Simulation summary

[DFT-r2SCAN] Ag at the Σ19 (116)[1-10] symmetric tilt grain boundary in bcc Mo, substituting for Mo, 3.27 solute atoms per nm²: d_min(Ag-Mo) = 2.75 Å, QTAIM (Bader) atomic charge of the Ag solute = -0.39 e, grain boundary expansion relative to the clean boundary, measured along the boundary normal = 0.05 Å